Relaxed structures from a DFT study of S on C's site at the perfect screw dislocation in SiC (F-43m)

They can include metastable forms and reference structures, such as a clean host or a free molecule. Learned potentials proposed many of the starting structures, and made any amorphous part.

The defect in the dipole's cell (C287SSi288, charge -2), relaxed in r2SCAN:
576
Lattice="16.3671 -15.1168 1.5399 15.8743 15.1168 -1.5401 0 0 12.3218" pbc="T T T"
Si 23.152 7.875 -0.738
C 10.643 7.19 -0.58
C 21.357 7.283 -0.582
Si 10.644 5.306 -0.527
Si 12.427 7.83 -0.471
Si 19.552 10.428 -0.456
C 14.235 4.705 -0.388
C 19.58 4.758 -0.433
Si 16.01 5.355 -0.38
C 16.003 7.24 -0.413
Si 17.781 7.89 -0.439
C 12.424 9.713 -0.444
C 17.774 9.777 -0.398
Si 14.199 10.364 -0.37
Si 14.261 2.819 -0.278
C 14.18 12.248 -0.257
Si 15.941 12.908 -0.222
C 10.919 -0.394 0.047
Si 26.234 0.346 0.004
Si 31.345 0.304 0.02
C 15.883 14.794 -0.024
Si 4.423 0.368 0.072
C 19.765 -2.814 0.304
Si 10.876 -2.282 0.298
Si 22.895 0.567 0.255
C 4.374 2.249 0.302
Si 27.717 2.812 0.344
Si 21.534 -2.163 0.37
C 9.127 -2.989 0.528
C 25.932 2.161 0.455
Si 6.147 2.867 0.505
Si 9.094 -4.816 0.608
C 6.144 4.754 0.581
C 23.402 -5.345 0.658
Si 24.062 5.36 0.712
C 7.284 -5.359 0.849
Si 7.939 5.339 0.81
C 7.945 7.227 0.762
C 24.064 7.242 0.751
Si 25.202 -4.768 0.91
C 22.248 4.827 0.948
Si 9.743 7.821 0.92
C 25.18 -2.848 0.984
Si 20.46 7.916 0.994
C 20.46 9.803 1.04
Si 5.422 -2.137 1.147
C 8.27 -0.46 1.123
C 9.804 2.144 1.07
Si 22.24 2.989 1.055
C 11.553 4.68 1.057
Si 13.332 5.325 1.126
Si 18.681 5.385 1.113
C 13.327 7.209 1.086
C 18.68 7.271 1.086
Si 15.104 7.859 1.126
Si 11.53 10.338 1.085
C 3.652 -2.799 1.205
Si 26.975 -2.26 1.211
C 20.487 2.256 1.228
Si 11.575 2.794 1.171
C 16.907 4.735 1.17
C 15.098 9.743 1.161
Si 16.871 10.396 1.167
C 15.16 2.191 1.3
Si 16.925 2.849 1.278
C 16.846 12.281 1.281
C 26.916 -0.378 1.53
C 18.719 -0.296 1.536
Si 9.946 0.266 1.461
Si 15.215 0.304 1.503
Si 20.442 0.356 1.475
C 13.465 -0.353 1.552
C 5.32 -0.256 1.58
Si 1.754 0.337 1.553
Si 28.701 0.282 1.577
Si 13.515 -2.238 1.746
C 15.412 -12.923 1.758
Si 17.178 -12.269 1.779
C 17.076 -2.837 1.764
Si 18.838 -2.18 1.779
C 28.614 2.168 1.829
Si 3.475 2.874 1.845
C 17.156 -10.38 1.885
Si 13.582 -9.787 1.927
Si 18.931 -9.735 1.943
Si 15.347 -7.257 1.924
C 15.335 -5.372 1.885
Si 17.108 -4.722 1.88
C 11.753 -2.889 1.854
C 11.8 -10.423 1.997
C 13.569 -7.901 1.963
C 18.926 -7.847 1.967
C 20.706 -5.317 2.009
Si 11.764 -4.772 1.963
C 22.498 -2.782 2.04
Si 8.18 -2.248 2.015
Si 9.984 -7.281 2.131
Si 20.709 -7.207 2.061
C 9.985 -5.403 2.129
Si 22.498 -4.692 2.137
Si 6.998 0.443 2.109
C 7.053 2.308 2.097
Si 24.978 2.834 2.145
C 24.978 4.715 2.183
Si 23.154 7.889 2.345
C 8.86 4.695 2.422
C 26.116 -5.419 2.459
Si 6.376 -4.692 2.45
C 6.386 -2.791 2.544
Si 8.86 2.803 2.491
Si 21.349 5.426 2.524
C 10.645 7.193 2.5
C 21.356 7.299 2.505
Si 24.297 -2.243 2.567
Si 23.047 0.507 2.599
C 23.164 2.373 2.554
C 19.576 4.768 2.649
Si 10.649 5.309 2.553
Si 12.428 7.831 2.608
Si 17.779 7.89 2.643
C 12.426 9.714 2.635
Si 19.55 10.423 2.625
C 27.888 -2.896 2.733
C 14.231 4.7 2.694
Si 16.008 5.353 2.702
C 16.001 7.239 2.668
C 17.772 9.775 2.683
Si 14.201 10.364 2.71
Si 2.733 -2.176 2.808
Si 29.654 -2.242 2.842
C 12.478 2.158 2.776
C 17.819 2.227 2.84
Si 14.253 2.812 2.805
Si 19.583 2.883 2.763
C 14.183 12.248 2.822
Si 15.944 12.908 2.859
C 21.387 -0.254 3.039
Si 12.53 0.276 3.043
Si 17.842 0.34 3.04
C 10.728 -0.377 3.133
C 29.617 -0.356 3.054
C 2.637 -0.293 3.059
C 16.105 -0.324 3.072
Si 31.363 0.304 3.092
Si 4.368 0.359 3.143
C 15.89 14.794 3.06
Si 26.069 0.279 3.171
C 18.078 -12.892 3.297
Si 14.512 -12.298 3.336
C 14.414 -2.868 3.303
Si 16.173 -2.21 3.269
C 14.481 -10.409 3.443
Si 16.257 -9.761 3.435
C 18.014 -5.34 3.447
Si 14.437 -4.752 3.417
C 19.761 -2.8 3.382
Si 10.834 -2.252 3.379
Si 21.531 -2.136 3.448
C 4.373 2.251 3.382
Si 27.703 2.799 3.434
C 19.829 -10.358 3.491
C 16.247 -7.874 3.465
Si 12.671 -7.281 3.521
Si 18.025 -7.228 3.491
C 12.665 -5.399 3.489
Si 19.794 -4.692 3.506
C 24.373 -0.443 3.469
C 25.928 2.155 3.545
Si 10.896 -9.796 3.585
Si 21.608 -9.727 3.626
C 10.89 -7.917 3.628
C 21.609 -7.846 3.632
C 9.045 -2.817 3.605
Si 6.136 2.922 3.595
C 23.408 -5.364 3.732
Si 9.065 -4.739 3.686
C 6.139 4.782 3.668
Si 23.403 -7.248 3.787
Si 24.051 5.355 3.796
C 7.946 7.227 3.843
C 24.06 7.241 3.83
C 7.279 -5.338 3.931
Si 7.943 5.343 3.891
Si 25.223 -4.819 3.971
C 25.252 -2.984 4.035
C 22.246 4.797 4.027
Si 9.745 7.817 4.007
Si 22.247 2.923 4.113
C 11.547 4.671 4.14
Si 20.455 7.917 4.08
C 20.452 9.798 4.125
Si 5.424 -2.157 4.226
C 9.784 2.116 4.174
Si 13.329 5.32 4.208
Si 18.679 5.386 4.198
C 13.324 7.207 4.167
C 18.676 7.271 4.169
Si 15.103 7.858 4.208
C 15.098 9.743 4.243
Si 11.531 10.331 4.168
Si 16.871 10.397 4.249
C 3.652 -2.809 4.285
Si 27.008 -2.282 4.288
C 20.48 2.256 4.3
Si 11.565 2.779 4.261
C 16.905 4.736 4.253
C 15.158 2.192 4.38
Si 16.923 2.85 4.361
C 16.848 12.283 4.363
Si 20.488 0.362 4.527
C 13.463 -0.357 4.602
C 27.039 -0.397 4.566
C 5.261 -0.289 4.637
C 18.736 -0.285 4.602
Si 1.762 0.337 4.644
Si 15.209 0.304 4.57
Si 28.742 0.273 4.642
Si 6.979 0.417 4.623
Si 9.9 0.24 4.72
C 15.417 -12.924 4.837
C 17.076 -2.834 4.845
Si 13.51 -2.241 4.816
Si 17.18 -12.27 4.859
C 11.748 -2.895 4.912
Si 18.839 -2.17 4.858
C 28.622 2.16 4.905
Si 3.475 2.874 4.929
C 17.156 -10.382 4.965
Si 13.579 -9.789 5.01
Si 18.931 -9.738 5.024
C 13.569 -7.902 5.046
C 18.924 -7.852 5.047
Si 15.346 -7.257 5.006
C 15.335 -5.371 4.967
Si 11.761 -4.777 5.032
Si 17.108 -4.72 4.962
C 11.799 -10.428 5.08
Si 20.706 -7.218 5.138
C 20.698 -5.333 5.085
C 22.485 -2.832 5.086
Si 9.981 -7.283 5.195
C 9.981 -5.404 5.179
Si 22.489 -4.717 5.204
C 24.357 -0.461 5.181
C 7.043 2.24 5.155
Si 24.952 2.803 5.203
Si 8.173 -2.299 5.272
C 24.965 4.699 5.262
Si 23.15 7.878 5.427
C 26.121 -5.433 5.545
Si 6.365 -4.705 5.541
Si 24.299 -2.309 5.46
C 8.85 4.69 5.502
C 6.367 -2.818 5.648
C 8.262 -0.469 5.61
C 23.145 2.284 5.588
Si 8.84 2.797 5.57
Si 10.645 5.303 5.636
Si 21.351 5.413 5.594
C 10.644 7.185 5.583
C 21.355 7.289 5.584
C 19.576 4.764 5.73
Si 12.426 7.828 5.691
Si 17.78 7.892 5.725
C 12.425 9.71 5.719
Si 19.551 10.428 5.709
C 27.9 -2.908 5.819
Si 19.589 2.878 5.836
C 14.235 4.706 5.776
Si 16.009 5.356 5.784
C 16.002 7.241 5.75
C 17.773 9.778 5.766
Si 14.199 10.362 5.793
Si 2.737 -2.171 5.891
Si 29.657 -2.244 5.925
C 12.496 2.162 5.859
C 17.821 2.226 5.922
Si 14.26 2.82 5.886
C 14.182 12.245 5.906
Si 15.942 12.907 5.941
C 29.632 -0.359 6.133
C 2.667 -0.287 6.148
C 21.315 -0.327 6.065
Si 26.02 0.226 6.077
Si 12.614 0.276 6.122
Si 17.851 0.338 6.11
Si 23.005 0.462 6.085
C 15.888 14.793 6.139
C 10.919 -0.393 6.21
C 16.098 -0.322 6.152
Si 31.365 0.304 6.175
Si 4.425 0.368 6.234
Si 16.17 -2.208 6.349
C 18.079 -12.892 6.379
Si 14.511 -12.299 6.415
C 14.406 -2.864 6.383
C 14.482 -10.412 6.523
Si 16.256 -9.763 6.515
C 16.246 -7.878 6.545
C 18.011 -5.347 6.526
Si 14.433 -4.75 6.497
C 19.754 -2.822 6.456
Si 10.876 -2.281 6.461
Si 21.523 -2.172 6.493
C 4.375 2.249 6.463
Si 27.683 2.773 6.501
C 19.829 -10.358 6.573
Si 12.664 -7.281 6.602
Si 18.023 -7.232 6.57
C 12.657 -5.395 6.57
Si 19.789 -4.705 6.582
C 25.897 2.114 6.599
Si 10.884 -9.803 6.664
Si 21.607 -9.722 6.717
C 10.879 -7.911 6.707
C 21.609 -7.842 6.716
C 9.127 -2.988 6.69
Si 6.148 2.867 6.666
C 6.144 4.753 6.742
C 23.406 -5.359 6.808
Si 9.094 -4.815 6.77
Si 23.404 -7.244 6.867
Si 24.059 5.349 6.873
C 7.944 7.226 6.923
C 24.062 7.237 6.912
C 7.283 -5.357 7.011
Si 25.208 -4.777 7.028
Si 7.939 5.339 6.971
C 25.214 -2.907 7.061
C 22.253 4.79 7.096
Si 9.74 7.825 7.08
C 9.803 2.145 7.232
Si 22.264 2.923 7.176
C 11.552 4.683 7.221
C 18.679 7.27 7.25
Si 20.461 7.913 7.159
C 20.46 9.801 7.205
Si 11.524 10.34 7.244
Si 26.985 -2.265 7.346
Si 5.421 -2.137 7.31
C 8.269 -0.459 7.285
Si 11.574 2.795 7.335
C 16.907 4.735 7.334
Si 13.331 5.326 7.289
Si 18.683 5.384 7.277
C 13.324 7.21 7.25
Si 15.102 7.859 7.289
C 15.094 9.743 7.326
Si 16.868 10.396 7.331
C 3.651 -2.799 7.369
C 20.495 2.244 7.374
Si 16.927 2.849 7.443
C 16.842 12.281 7.447
C 15.161 2.192 7.464
C 26.971 -0.391 7.586
Si 9.946 0.266 7.623
Si 20.48 0.347 7.59
C 13.467 -0.353 7.716
C 5.319 -0.256 7.743
C 18.739 -0.297 7.686
Si 1.756 0.337 7.716
Si 15.217 0.305 7.67
Si 28.707 0.268 7.688
C 15.417 -12.924 7.918
Si 17.179 -12.269 7.94
C 17.079 -2.838 7.925
Si 13.516 -2.238 7.909
Si 18.845 -2.18 7.934
C 17.156 -10.381 8.046
C 15.334 -5.374 8.045
Si 17.108 -4.723 8.04
C 11.753 -2.89 8.016
C 28.61 2.156 7.98
Si 3.475 2.874 8.006
Si 13.572 -9.798 8.087
Si 18.93 -9.736 8.104
C 13.565 -7.908 8.123
C 18.925 -7.85 8.127
Si 15.344 -7.26 8.084
Si 11.763 -4.774 8.124
C 11.79 -10.444 8.156
Si 20.707 -7.212 8.219
C 20.703 -5.327 8.165
C 22.496 -2.812 8.155
Si 8.18 -2.248 8.177
Si 9.982 -7.285 8.293
C 9.985 -5.405 8.29
Si 22.495 -4.701 8.279
Si 6.997 0.444 8.272
C 7.053 2.309 8.259
Si 24.975 2.802 8.282
C 24.978 4.699 8.339
Si 24.311 -2.252 8.543
Si 23.068 0.479 8.473
Si 23.155 7.881 8.505
C 26.111 -5.416 8.609
Si 6.376 -4.693 8.613
C 8.858 4.698 8.584
C 6.386 -2.792 8.707
C 23.182 2.327 8.689
Si 8.859 2.805 8.653
Si 10.646 5.315 8.717
Si 21.362 5.395 8.676
C 10.639 7.203 8.666
C 21.361 7.279 8.665
C 24.477 -0.504 8.792
C 19.582 4.757 8.808
C 16.001 7.238 8.83
Si 12.424 7.835 8.771
Si 17.779 7.888 8.805
C 12.417 9.719 8.8
C 17.772 9.774 8.845
Si 19.549 10.421 8.787
C 27.88 -2.896 8.893
C 12.478 2.159 8.938
Si 19.599 2.87 8.912
C 14.231 4.701 8.856
Si 16.008 5.353 8.864
Si 14.194 10.366 8.874
Si 2.73 -2.177 8.973
Si 29.646 -2.242 9.001
C 17.83 2.222 9.001
Si 14.253 2.813 8.967
C 14.17 12.251 8.988
Si 15.934 12.908 9.023
C 29.609 -0.357 9.2
C 2.633 -0.293 9.224
C 16.12 -0.324 9.235
C 21.437 -0.256 9.16
Si 26.054 0.239 9.186
Si 12.53 0.276 9.205
Si 17.867 0.334 9.196
Si 31.356 0.303 9.249
C 15.874 14.795 9.225
C 10.728 -0.377 9.294
Si 4.366 0.359 9.307
Si 16.18 -2.21 9.43
C 18.079 -12.892 9.458
Si 14.503 -12.303 9.492
C 14.418 -2.869 9.464
C 19.78 -2.801 9.537
Si 10.834 -2.253 9.54
C 4.372 2.251 9.544
C 14.478 -10.413 9.603
Si 16.254 -9.763 9.595
C 16.246 -7.876 9.625
C 12.666 -5.402 9.65
C 18.017 -5.34 9.606
Si 14.438 -4.753 9.578
Si 21.56 -2.131 9.561
Si 27.69 2.782 9.584
C 19.829 -10.358 9.652
Si 10.891 -9.808 9.741
Si 12.669 -7.286 9.681
Si 18.024 -7.228 9.65
Si 19.798 -4.692 9.659
C 25.918 2.124 9.691
Si 21.608 -9.727 9.787
C 10.889 -7.924 9.787
C 21.608 -7.847 9.793
Si 9.065 -4.742 9.847
C 9.045 -2.819 9.766
Si 6.136 2.923 9.757
C 6.139 4.784 9.83
Si 23.401 -7.246 9.946
C 23.402 -5.361 9.891
Si 24.057 5.339 9.948
C 7.944 7.235 10.006
C 24.062 7.23 9.989
C 7.279 -5.344 10.092
Si 25.214 -4.808 10.113
Si 7.942 5.348 10.053
C 25.23 -2.958 10.159
C 22.26 4.758 10.187
Si 9.739 7.833 10.173
Si 20.458 7.909 10.235
C 9.783 2.117 10.334
Si 22.271 2.87 10.271
C 11.546 4.673 10.3
C 13.323 7.208 10.328
C 18.678 7.265 10.328
C 20.453 9.793 10.283
Si 11.522 10.34 10.334
C 3.651 -2.81 10.447
Si 26.992 -2.276 10.442
Si 5.423 -2.158 10.388
Si 11.564 2.78 10.421
C 16.908 4.733 10.412
Si 13.329 5.322 10.368
Si 18.683 5.38 10.354
Si 15.102 7.859 10.368
C 15.096 9.744 10.403
Si 16.87 10.397 10.409
C 15.162 2.191 10.539
C 20.496 2.246 10.461
Si 16.929 2.847 10.518
C 16.845 12.283 10.523
C 27.005 -0.385 10.705
Si 15.215 0.303 10.728
Si 20.537 0.365 10.663
C 13.466 -0.357 10.762
C 5.26 -0.29 10.799
C 18.775 -0.29 10.764
Si 1.752 0.337 10.808
Si 28.733 0.271 10.778
Si 6.978 0.417 10.785
Si 9.899 0.24 10.881
C 15.413 -12.925 10.996
Si 17.178 -12.271 11.018
C 17.088 -2.833 11.006
Si 13.512 -2.242 10.976
Si 18.856 -2.173 11.013
C 17.155 -10.382 11.125
C 15.337 -5.371 11.128
Si 17.112 -4.72 11.122
C 11.749 -2.897 11.073
C 28.619 2.162 11.063
Si 3.474 2.874 11.09
C 11.795 -10.439 11.239
Si 13.575 -9.794 11.169
Si 18.93 -9.738 11.184
C 13.568 -7.905 11.206
C 18.923 -7.852 11.208
Si 15.346 -7.258 11.166
C 20.695 -5.332 11.247
Si 11.761 -4.778 11.192
Si 20.705 -7.219 11.299
C 9.982 -5.408 11.339
C 22.477 -2.826 11.263
C 7.043 2.241 11.317
Si 9.981 -7.288 11.354
Si 22.479 -4.727 11.364
Si 8.172 -2.3 11.432
Si 24.963 2.794 11.361
C 24.968 4.691 11.424
S 24.383 -0.351 11.51
Si 24.288 -2.479 11.641
C 26.103 -5.4 11.718
Si 6.366 -4.707 11.701
Si 8.84 2.798 11.73
C 8.85 4.691 11.662
Si 21.355 5.407 11.745
C 6.367 -2.821 11.808
C 8.261 -0.47 11.77
C 23.139 2.287 11.831
C 27.874 -2.894 11.991
C 12.497 2.161 12.017
Si 19.593 2.873 11.993
Si 2.735 -2.171 12.051
Si 29.641 -2.242 12.092
C 17.825 2.222 12.081
C 29.589 -0.355 12.308
C 2.663 -0.287 12.308
C 16.105 -0.323 12.309
C 21.322 -0.301 12.293
Si 12.614 0.276 12.28
Si 17.86 0.335 12.264
C 18.075 -12.892 12.54
C 14.409 -2.864 12.543
Si 16.174 -2.209 12.507
Si 14.511 -12.299 12.573
C 14.482 -10.411 12.684
C 19.829 -10.356 12.734
Si 16.256 -9.762 12.675
C 16.247 -7.876 12.706
Si 18.024 -7.23 12.732
C 12.658 -5.395 12.73
C 18.014 -5.344 12.688
Si 14.434 -4.75 12.657
Si 19.791 -4.7 12.747
Si 10.887 -9.803 12.82
Si 12.666 -7.281 12.762
Si 21.607 -9.72 12.878
C 10.88 -7.911 12.868
C 21.609 -7.838 12.878
Si 23.403 -7.24 13.032
